First-principles data

With PET-OMAD-S (machine-learned potential), we obtain for MgNb2Rh3 (space group No. 123) a wavenumber of the lowest-lying optical phonon at the Brillouin zone centre (negative if imaginary) of 78.13 cm⁻¹.
Calculations on Sb2S2Te (space group No. 160) with PBEsol+D3(BJ)-ATM yield a wavenumber of the lowest-lying optical phonon at the Brillouin zone centre (negative if imaginary) of 51.84 cm⁻¹.